We ran r²SCAN on a V(Ge) center in α-quartz germanium dioxide (charge -2, atom: O with 1 O at 1.48 Å and 1 Ge at 1.82 Å, part of the defect) and found that its O Bader charge q (ground state) is -0.58 e and its defect-induced change in the Bader charge on oxygen is 0.68 e.

When Sc on La's site in hexagonal La2O3 (P-3m1) (in its lowest form at each charge) is calculated with HSE (remark: the supercell may bias an open shell's anisotropy; not checked against measurements), the formation energy relative to the unstrained crystal at -1.5% hydrostatic volume strain, charge +1, Fermi energy at the valence band edge is -30 meV, the formation energy relative to the unstrained crystal at +1.5% hydrostatic volume strain, charge +1, Fermi energy at the valence band edge is 12 meV, the formation energy at -2% (001) biaxial strain relative to the unstrained crystal, charge state +1, Fermi level at the valence band maximum is -148 meV, the formation energy at +2% (001) biaxial strain relative to the unstrained crystal, charge state +1, Fermi level at the valence band maximum is 191 meV, the ΔE_form (-1% strain, uniaxial stress ∥ [100], q = +1, EF at VBM, most stable orientation) is 14 meV and the ΔE_form (+1% strain, uniaxial stress ∥ [100], q = +1, EF at VBM, most stable orientation) is 17 meV.

When the band of the Si-H stretch of SiH2 bonded to two Ge (the lower in wavenumber of 2 such; one mode per cell) at the reacting site before the step Cl* + H* → HCl(g) (with both atoms from the first of two neighbouring top atoms that aren't dimerised (SiH-Cl and SiH-H); each site atom also has an outer H) on otherwise H-covered Ge(001)-2×1, with its top layer of Si (2.6 nm² cell) is calculated with rev-vdW-DF2 (remark: not checked against measurements), the infrared intensity per cell for polarization perpendicular to the surface is 4.1 km/mol.

We ran LAK on r2SCAN geometries on a Zn atom (bonded to 5 O at 1.93 to 2.24 Å) in amorphous InGaZnO_x (In/Ga/Zn molar ratio 1/1/2) (quenched, defect-free, sample ID 4) (remark: such values missed their lab check; a learned potential made the glass) and found that its C_Q(⁶⁷Zn) is 35.3 MHz.

When the reaction Zr* + 4 F* + 2 Sn(acac)2(g) → ZrF2(acac)2(g) + 2 SnF(acac)(g) at the added Zr atom (originally bonded to 6 F) on β-ZrF4(100) bearing one additional ZrF4 unit (cell area 1.54 nm²) is calculated with rev-vdW-DF2//r2SCAN+rVV10 (remark: r2SCAN+rVV10 missed its lab check on which materials etch), the net reaction energy per atom removed is 0.58 eV.

When N substituting for As at an intrinsic stacking fault (ISF) on (111) in gallium arsenide (F-43m) (q = 0) is calculated with PBEsol on rescaled r2SCAN geometries (VASP) (remark: not checked against measurements), the E_seg at the site nearest the fault plane, negative for binding is 0.021 eV and the ΔE_seg (most favorable site near the fault, negative = segregation favored) is 0.009 eV.

When an O atom (neighbours Ga at 1.83 Å (which has 4 O), Zn at 1.93 Å (3 O), Zn at 2.01 Å (4 O); 3.04 Å from the defect) at interstitial H (charge -1; as H on metal; nearest metals Zn at 1.7 Å, Zn at 1.7 Å, Ga at 2.8 Å, Zn at 3.4 Å and Ga at 3.5 Å) in amorphous InGaZnO4 (a-InGaZnO4) is calculated with LAK on r2SCAN geometries (remark: such values missed their lab check; a learned potential made the glass; usually not the lowest form at this charge; includes a lasting rearrangement of the glass), the ¹⁷O quadrupolar coupling constant C_Q is 4.40 MHz and the electric-field-gradient (EFG) asymmetry η is 0.66.

We ran ωB97M-V/SMD//B3LYP-D4 on the second intermediate in the aqueous cleavage of the Ge-O bond of GeF3-OGe(OH)3 (a cluster model of GeO2) by HF with H3O⁺ (3 further explicit waters, etchant at 1 mol/L, its parts already together, associative path; at this point: adduct) and found that its Ge-O Wiberg bond order (bond to the leaving group) is 0.56, its intrinsic atomic orbital (IAO) charge on the Ge center is 1.86 e and its net atomic charge of the leaving O from IAO population analysis is -0.89 e.